First-principles data

[transition-state theory on r2SCAN+rVV10] slab of Si0.5Ge0.5(100) with OH and H bonded to the Si and Ge atoms of each dimer, respectively, on alternating sides of the row, etch step (*Ge)2(*GeH)Si(OH) + HF(g) + H2O(g) → (*Ge)(*GeH)SiF(OH) + *GeH + H2O(g) (HF breaking the Si-Ge back bond, with H2O as the proton's relay), Si site with initial bond lengths Si-O 1.66 Å and Si-Ge 2.39, 2.39, 2.46 Å, breaking the 2.39 Å bond, 1.22 nm² cell (remark: this method missed its lab check on barriers; a lower path may exist; one random arrangement of the alloy): decadic logarithm of the barrier-crossing rate constant in s⁻¹ from the adsorbed state at 25 °C = -12.3, decadic logarithm of the barrier-crossing rate constant in s⁻¹ from the adsorbed state at 250 °C = -1.8, decadic logarithm of the barrier-crossing rate constant in s⁻¹ from the adsorbed state at 600 °C = 3.9
[HSE06 on r2SCAN geometries] an extra Mo atom in amorphous GeS2, charge +1, mean over cells (remark: not checked against measurements; a learned potential made the glass; the guest binds to a flaw of the glass in some cells; a lower path may be missing): Em for migration 10 Å away from the lowest-energy site = 2.71 eV
[binary-encounter-Bethe (BEB) theory on G0W0 levels//ωB97X-D3(BJ)] gaseous InMe2(CF3), name: dimethyl(trifluoromethyl)indium (remark: not checked against measurements): total electron ionization cross section at 100 eV = 15.5 Å², total electron ionization cross section at 200 eV = 13.3 Å², total electron ionization cross section at 500 eV = 8.43 Å², total electron ionization cross section at 1000 eV = 5.28 Å²
[binary-encounter-Bethe (BEB) theory on Hartree-Fock orbitals with an ωB97M-V threshold] gaseous Ga(NEt2)2, name: bis(diethylamido)gallium (remark: this method missed its lab check): maximum total ionisation cross section by electron impact = 28.7 Å²
[PW6B95-D3(BJ)//ωB97X-D3(BJ)] protolytic ligand substitution of Co(CH2CHCH2)(CO)3(g) with HN(CH3)2(g) that produces Co(N(CH3)2)(CO)3(g) and releases CH3CHCH2(g) (remark: the same calculation in ωB97M-V missed its lab check on transition metals' reaction enthalpies; a ground state's spin is unsure): reaction enthalpy ΔHr (298 K) = 49.6 kJ/mol
[r2SCAN+rVV10//rev-vdW-DF2] bond scission in Al(CH3)3* to give Al(CH3)2* and CH3* on Mo(110) with a pre-existing (CH3)3CN adlayer of density 2.9 nm⁻², simulation cell of 1.75 nm² in the surface plane (remark: the same calculation in rev-vdW-DF2 missed its lab check on clean surfaces' barriers; an adsorbed state may be short-lived): forward barrier Ea,fwd, referenced to the adsorbed reactant = 0.20 eV
[harmonic transition-state theory on RPBE//rev-vdW-DF2] surface step HCOOH* → HCO* + OH* on Ru (10-15) precovered by 1.8 (EtCp) per nm², simulation cell of 1.69 nm² in the surface plane (remark: any barrier to entering the layer is left out): common logarithm of the reaction probability per surface collision from the gas phase at 300 °C, layer blocking not included = -5.7
[r2SCAN] nitrogen in place of carbon close to where SiO2 meets the polar surfaces of the 4H polytype of SiC, 3.9 Å into the 4H-SiC from interface 1, the Si face, (0001), of 4H-SiC against SiO2, at a site bonded to 4 Si, Fermi level at the VBM of 4H-SiC, against N2 molecules and graphite (remark: one site in one model; a charge may be bound only by the small cell; not checked against measurements): defect formation energy E_f for q = 0 = 0.65 eV